At the PBEsol level, Al4NiCoRu2 in No. 65 shows an E_f of -0.66 eV/atom.

At the LDA level, TiSnS4 in P2/m (remark: doubtful: it includes the strain energy of another functional's geometry) shows an E_f of -0.91 eV/atom.